Calculated properties

According to transition-state theory on PBEsol, an individual Bi adatom at the Hf(0001) B-step with triangular microfacets (remark: the same calculation in r2SCAN+rVV10 missed its lab check on barriers; only a scale, as the barrier is under 3 kT) has a single-path rate of terrace migration by hopping at 250 °C of 8.8e+10 s⁻¹ and a single-path rate of terrace migration by hopping at 400 °C of 1.5e+11 s⁻¹.